Simulation summary

1. Sr₄NiAu in No. 14: r2SCAN meta-GGA volume 37.5 Å³ per atom
2. Mo₂Ir₂C in No. 166: r2SCAN meta-GGA volume 13.0 Å³ per atom